[r2SCAN+rVV10] Rb2Cd2Si2O7 (C2/c), (110) surface: surface energy = 0.69 J/m2
[r2SCAN] ZrTaO4 (P21/c), (010) surface: surface energy = 0.92 J/m2
[r2SCAN+rVV10] SbTe3 (#123), (110) face: surface energy = 0.28 J/m2
[r2SCAN+rVV10] GaC3NH12 (#160), (40-41) face: surface energy = 0.13 J/m2